First-principles data

ordered Hf₀.₅Zr₀.₅O₂ in Pc, W dopant on a Hf site next to an Al dopant on a Hf site, polar orthorhombic phase, alternating Hf/Zr (001) layers, charge state +1 by r2SCAN meta-GGA (remark: such values missed their lab check) -> initial-state O 1s ΔBE referenced to the defect-free host (1 atom, distance to defect center 3.7 Å, algebraic minimum over 2 nonequivalent sites at that distance) -0.11 eV, O 1s BE(defective) − BE(pristine), initial state only, single atom, higher-valued of 2 kinds of site at 3.7 Å from the defect centre 0.25 eV, initial-state O 1s BE shift vs. pristine bulk (one atom, 4.1 Å from defect center) 0.23 eV
pristine W(110) surface, reaction SiH3(NiPr2) → SiH3* + NiPr2* (dissociative adsorption), surface supercell of 1.13 nm² by transition-state theory on rev-vdW-DF2//r2SCAN+rVV10 (remark: r2SCAN+rVV10 missed its lab check on barriers) -> log10 of the rate constant in s⁻¹ from the adsorbed state at 100 °C 5.8, log10 of the rate constant in s⁻¹ from the adsorbed state at 200 °C 7.3, log10 of the rate constant in s⁻¹ from the adsorbed state at 300 °C 8.3, log10 of the rate constant in s⁻¹ from the adsorbed state at 400 °C 9.0
surface reaction TiCl₄_ads → TiCl₃_ads + Cl_ads on Ti₅Si₃(0001), Si/Ti termination by RPBE//rev-vdW-DF2 (remark: this method puts whole depositions too far uphill; the program warned about an electronic state) -> ΔE_rxn (species adsorbed separately) -1.97 eV
V_O–N pair near the amorphous Al₂O₃/β-Ga₂O₃(2̄01) heterointerface, 0.7 Å into the a-Al₂O₃ from interface 2 by HSE06 hybrid DFT (remark: one site in one model; a metastable level; the defect moves or rebonds away from this site; includes a wider rearrangement of the stack; an unsure charge correction; this method missed its lab check) -> (+4/+3) charge transition level above the VBM of β-Ga₂O₃ 2.27 eV
Mo(CH2CHCH2)Cp(CO)2 adsorbed on Mo(110) precovered with 9.1 CO per nm², 1.75 nm² cell by rev-vdW-DF2 -> shortest bond from adsorbate Mo to surface Mo 2.84 angstrom, closest C(ads)–Mo(surf) contact 2.14 angstrom, closest H(ads)–Mo(surf) contact 2.00 angstrom, closest O(ads)–Mo(surf) contact 2.11 angstrom, length of the longest Mo-C bond within the adsorbed species 2.48 angstrom, length of the longest C-H bond within the adsorbed species 1.17 angstrom
initially bare amorphous Al2O3, after replacing 14.4 O per nm² by S, 1.11 nm² cell by rev-vdW-DF2//r2SCAN+rVV10 (remark: a rebuilt layer, which a real surface needn't reach; one patch of a glass that a learned potential made; the slab may be too thin) -> vacuum level offset between the modified and unmodified surfaces (modified minus unmodified), referenced to the bulk-like region of the slab 1.04 eV
α-cristobalite SiO₂(101) with a single-silanol density of 4.9 nm⁻², band of the Zn-O stretch of O bonded to Hf and Zn (one mode per cell) at the reacting site after the step Zn-O-H* + Hf(NMe2)4 → Zn-O-Hf(NMe2)3* + HNMe2 (earlier: ZnMe2 binds at O-H and loses Me as CH4, then H2O replaces the grafted group's Me with OH, releasing CH4), simulation cell of 1.6 nm² by DFT (PBEsol) (remark: such values missed their lab check in r2SCAN+rVV10; the product may have lower forms) -> harmonic frequency 438 cm^-1
SiO2 on Si(001), Si atom (bonded to 3 O at 1.64 to 1.65 Å and 1 Si at 2.36 Å; 1.3 Å from the defect's centre; 1.0 Å into the amorphous SiO2 from the interface) at a regular Si-Si bond with added F (charge -1; 0.3 Å into the amorphous SiO2 from the interface) in a stack by r2SCAN ΔSCF on HSE06 geometries (remark: atoms' shifts narrowly missed their lab check; one small model of the interface; the passivant doesn't stay bonded at the defect; the frozen core made Si's shifts 12% too large in test molecules) -> Si 2p BE shift vs. the same atom without the defect -0.49 eV
extra Y atom in amorphous phosphosilicate with eight Si per P, charge state +3, EF at midgap, averaged over the lowest-energy site of each cell by DD-PBE0 on r2SCAN geometries (remark: not checked against measurements; the glass is a bond-switching model) -> incorporation energy relative to an isolated Y atom -6.49 eV
wurtzite GaN in P6₃mc, Ir in an interstitial position, charge +3, atom: N with 4 Ga at 2.00 to 2.07 Å and 1 Ir at 2.22 Å, 2.2 Å from the defect by PBEsol ΔSCF on r2SCAN geometries (remark: such values missed their lab check) -> N 1s core-level shift relative to the perfect crystal 1.74 eV
zinc-blende ZnS in F4̄3m, Cr dopant on a Zn site, net magnetization 4 μB (q = 0), 5 μB (q = -1) by r2SCAN + one-dimensional multiphonon theory with HSE06 coupling (remark: the carrier changes its orbital on the way; other routes probably dominate; such values missed their lab check badly, and real capture can be far faster) -> direct NMP electron capture cross section, 300 K, charge state 0 2.8e-19 cm²
Ga₂O₃ in the amorphous state, O atom (neighbours Ga at 1.78 Å (which has 4 O), Ga at 1.81 Å (4 O); 3.04 Å from the defect) at an O vacancy with one H 2.5 Å away (charge -1; as H on metal; the missing O was bonded to 3 Ga; the metals nearest to the vacant site are Ga at 1.1 Å, Ga at 1.6 Å, Ga at 2.5 Å, Ga at 3.1 Å and Ga at 3.4 Å) by LAK ΔSCF on r2SCAN geometries (remark: not checked against measurements; a learned potential made the glass; metals trap two of the electrons; without the cell's charged background, about 0.2 eV higher per unit of positive charge) -> O 1s core-level binding energy shift relative to the O average in the defect-free film -0.88 eV
reaction Al(Me-amd)Cl2* → Al(Me-amd)Cl* + Cl* on Al-terminated NiAl(100), Me-amd: N,N'-dimethylacetamidinate by RPBE//rev-vdW-DF2 -> activation energy (Ea) relative to the adsorbed reactant state 0.47 eV, ETS relative to the gas-phase reactant -1.04 eV
[Ta(C₆H₁₂NO₃)(OH)₂] in water, octahedral, singlet, ligand bound by 3 alcohol O and 1 amine N; ligand, in any protonation state: triethanolamine by B3LYP-D4/C-PCM with 12 explicit outer waters -> mean Ta–O(alcohol) bond length 1.993 angstrom, average bond distance between Ta and the amine N of the ligand 2.374 angstrom, mean Ta–O(hydroxido) bond length 1.932 angstrom, count of donated hydrogen bonds to outer-sphere water 2, count of accepted hydrogen bonds from outer-sphere water 6
oxygen vacancy close to the interface between amorphous SiO₂ and (2̄01) β-Ga₂O₃, layer: amorphous SiO₂, distance from interface 2: 1.3 Å, bonded atoms: 2 Si by HISS (remark: one site in one model; a metastable level in HSE06; the same calculation in HSE06 missed its lab check) -> (+2/+1) charge transition level above the VBM of β-Ga₂O₃ 4.41 eV, (+1/0) charge transition level above the VBM of β-Ga₂O₃ 3.74 eV
single W adatom on Ru(0001) with 0.25 ML Au substituted into the top layer by transition-state theory on r2SCAN+rVV10 (remark: not checked against measurements; the program warned about an electronic state; the slab's magnetism may be an artefact; the added element's arrangement is assumed; the prefactor is assumed, and may be tenfold off) -> adatom-surface atom exchange rate per path at 25 °C 1.7e-26 s⁻¹, adatom-surface atom exchange rate per path at 100 °C 7.8e-19 s⁻¹, adatom-surface atom exchange rate per path at 250 °C 4.3e-10 s⁻¹, adatom-surface atom exchange rate per path at 400 °C 3e-05 s⁻¹
monoclinic HfO₂ in P2₁/c, N dopant on an O site next to a Ca dopant on a Hf site, charge +1, spin 1, on the O site with 3 Hf at a mean 2.08 Å, about C1 symmetry, nucleus: Hf with 6 O at 2.04 to 2.20 Å and 1 N at 2.30 Å, 2.3 Å from the atom with the most spin by r2SCAN on HSE06 geometries -> net unpaired spin inside the atomic Voronoi polyhedron 0.015 electrons
a-In–Ga–Zn–O with cation ratio In:Ga:Zn = 1:1:4, Ga atom (bonded to 4 O and 1 H; to 5 O without the defect; 1.74 Å from the defect) at an O vacancy holding one H (charge -1; as H on metal; the missing O was bonded to 2 Ga and 2 Zn; nearest metals Zn at 1.3 Å, Ga at 1.9 Å, Ga at 2.4 Å, Zn at 2.5 Å and Zn at 2.9 Å) by r2SCAN meta-GGA (remark: such values missed their lab check; a learned potential made the glass; metals trap two of the electrons, and in HSE06 such forms are almost never as stable as charge +1) -> C_Q (e²qQ/h) of ⁷¹Ga -8.5 MHz, η (EFG) 0.51
the reaction SiClI2* → SiI2* + Cl* on Mo/Si-terminated tetragonal MoSi2(110) by rev-vdW-DF2 (remark: this method missed its lab check) -> activation energy (Ea) relative to the adsorbed reactant state 0.52 eV
single Al adatom on TiN(111) with 1 ML of F occupying the sites of the next N layer by transition-state theory on rev-vdW-DF2 with r2SCAN+rVV10's prefactor (remark: the same calculation in r2SCAN+rVV10 missed its lab check on barriers; the adatom is metastable, as it's lower once it enters or rearranges the surface; an idealized termination; only a scale, as the barrier is under 3 kT) -> adatom hop rate per path along the easy diffusion direction at 25 °C 4.3e+11 s⁻¹, adatom hop rate per path along the easy diffusion direction at 100 °C 6.4e+11 s⁻¹, adatom hop rate per path along the easy diffusion direction at 250 °C 1e+12 s⁻¹, adatom hop rate per path along the easy diffusion direction at 400 °C 1.3e+12 s⁻¹
tetragonal rutile SnO₂, Y dopant on a Sn site, charge 0, spin 1/2, about Cs symmetry, nucleus: Sn with 6 O at 2.06 to 2.08 Å, 3.63 Å from the atom with the most spin by DD-PBE0 on HSE06 geometries -> net unpaired spin inside the atomic Voronoi polyhedron 0.000 electrons
amorphous In-Ga-Zn oxide (In:Ga:Zn = 2:1:2), In atom (bonded to 6 O; 3.58 Å from the defect) at interstitial H (charge -1; as a hydroxyl; nearest metals In at 2.6 Å, In at 2.6 Å, Zn at 2.8 Å, In at 2.9 Å and Zn at 3.1 Å) by HSE06 on r2SCAN geometries (remark: such values missed their lab check, which had only other elements; a learned potential made the glass; it may ionize in a larger cell; metals trap two of the electrons, and in HSE06 such forms are almost never as stable as charge +1) -> QCC C_Q for In-115 138 MHz
pristine (010) facet of Pnma NiSi (smallest lattice constant b), C atom (bonded to H and 2 C, and to Si of the surface) of intact adsorbed CoCp2, coverage = 0.89/nm2 by PBEsol ΔSCF on r2SCAN+rVV10 geometries (remark: its lab check passed, but had no case like this; the thin slab distorts; the surface is metastable, as it has a lower form; partly dissociated, with a bond stretched by over 18%; a bond of the surface opens) -> C 1s binding energy (referenced to the Fermi level, calibrated to one measured line) 284.36 eV
Sc grain-boundary diffusion in fcc Rh along the Σ5 (310)[001] symmetric tilt boundary by RPBE (remark: the same calculation in r2SCAN missed its lab check) -> migration energy of the substitutional scandium–rhodium vacancy complex along [001] 1.41 eV, migration energy of the substitutional scandium–rhodium vacancy complex along [13̄0] 1.47 eV
an O vacancy with added Cl near the interface of orthorhombic HfO2(100) on amorphous SiO2, 0.3 Å into the orthorhombic HfO2 from interface 1 by r2SCAN meta-GGA (remark: one site in one model; shallow levels aren't counted; the passivant doesn't stay bonded at the defect; includes a wider rearrangement of the stack; its depth differs with its charge) -> favored charge state at EF = EV of orthorhombic HfO₂ 3 e, stable charge state with the Fermi level at the CBM of orthorhombic HfO₂ -1 e
GaMe3 adsorbed on diamond(111), with one H on each top C atom, molecular adsorption, coverage 1.14 nm⁻² by r2SCAN+rVV10 -> shortest nonbonded Ga···H distance between adsorbate Ga and surface H 2.57 angstrom
α-AlF3(01-12) at its sixfold site, reaction Al* + F* + iPrOH(g) → Al(OiPr)* + HF(g) at a top Al atom (originally bonded to 6 F), 1.92 nm² cell by r2SCAN+rVV10 (remark: not checked against measurements) -> reaction energy of ligand uptake -0.09 eV
a-In–Ga–Zn–O with cation ratio In:Ga:Zn = 1:1:2, O atom (bonded to 2 In and 2 Zn; 3.10 Å from the defect) at an O vacancy holding two H (charge +2; as one H on metal and a hydroxyl; the missing O was bonded to 2 In and 2 Zn; nearest metals Zn at 1.9 Å, In at 2.2 Å, In at 2.5 Å, Zn at 2.6 Å and Ga at 3.3 Å) by HSE06 on r2SCAN geometries (remark: such values missed their lab check; a learned potential made the glass) -> C_Q (e²qQ/h) of ¹⁷O 2.35 MHz
wurtzite AlN in P6₃mc, N vacancy defect next to a Ge dopant on an Al site, net magnetization 0 μB (q = -2), 1 μB (q = -3) by HSE06 hybrid DFT -> (−2/−3) charge transition level above the VBM 4.78 eV, (−2/−3) charge transition level below the CBM 0.81 eV
ScAl in Pm-3m, Li migration by the vacancy mechanism, on Al's site, paired with a vacancy of Al by RPBE on r2SCAN geometries (remark: the same calculation in r2SCAN missed its lab check; the whole cell distorts, so it may depend on the cell's size; an upper bound) -> Ea for diffusion at constant cv 2.61 eV
bare TiC(100) surface, ordered monolayer of the thiol C6H6S (R-SH → RS* + ½ H2, R = phenyl), 2-molecule cell, 4.29 molecules/nm² by r2SCAN+rVV10 on rev-vdW-DF2 geometries (remark: this kind of calculation missed its lab check; such changes were mostly too negative) -> work function change upon coating -0.77 eV
W on Si's site near the interface of Si4O5N2 on Si(001), 1.4 Å into the amorphous Si4O5N2 from interface 2, at a site bonded to 1 N + 3 O by r2SCAN meta-GGA (remark: one site in one model; the same calculation in HSE06 missed its lab check) -> E(+1/0) − EV, with EV of Si 0.36 eV